According to r2SCAN+U, Y2Cr2O7 (I41/a) has a bulk modulus of 209 GPa.
According to r2SCAN+U+rVV10, BeCo2O4 (P63mc) has a bulk modulus of 253 GPa.
According to r2SCAN+U, Mn2PdO6 (Pnma) has a bulk modulus of 118 GPa.
According to r²SCAN, ScHS (P213) has a bulk modulus of 66 GPa.
According to r2SCAN+rVV10, PSe (P2_1/c, monoclinic) has a bulk modulus of 14 GPa.
At the r²SCAN level, MgAlIrS4 (Imma, orthorhombic) shows a bulk modulus of 100 GPa.
According to r²SCAN, LiTa8W4N16 (P4/mmm) has a bulk modulus of 331 GPa.
At the r2SCAN+U+rVV10 level, TaVO5 (P4/n, tetragonal) shows a bulk modulus of 61 GPa.
According to r²SCAN, β1-NiZn (P4/mmm) has a bulk modulus of 171 GPa.
At the r²SCAN level, WRuP (Pnma, orthorhombic) shows a bulk modulus of 300 GPa.
At the r²SCAN level, ScHfSiAs (R3m, rhombohedral) shows a bulk modulus of 103 GPa.
At the r2SCAN+U level, MoF3 (P6_322, hexagonal) shows a bulk modulus of 65 GPa.
According to r2SCAN+rVV10, Cd3InAsS3 (P3m1, trigonal) has a bulk modulus of 61 GPa.
According to r2SCAN+rVV10, Na2BiAsS4 (P1, triclinic) has a bulk modulus of 24 GPa.
According to r²SCAN, Zr4BN3 (Pm-3m, cubic) has a bulk modulus of 234 GPa.
According to r2SCAN+rVV10, CsRbAgTaTe4 (P-1) has a bulk modulus of 17 GPa.
According to r2SCAN+U+rVV10, NiGaAlO4 (Imma) has a bulk modulus of 223 GPa.
According to r2SCAN+rVV10, Sr6Sn2NF (Fm-3m) has a bulk modulus of 43 GPa.
According to r²SCAN, Sc2AsSe (P63/mmc) has a bulk modulus of 89 GPa.
According to r²SCAN, Cr3Re2C4 (R3m, rhombohedral) has a bulk modulus of 372 GPa.
At the r²SCAN level, K4In4Ge19 (P-43n, cubic) shows a bulk modulus of 51 GPa.
At the r²SCAN level, Mg2SnN (P63/mmc) shows a bulk modulus of 73 GPa.
At the r2SCAN+rVV10 level, ZrRuTe (F-43m) shows a bulk modulus of 156 GPa.
At the r2SCAN+rVV10 level, Ba3La2Ge2S4 (R-3m, rhombohedral) shows a bulk modulus of 59 GPa.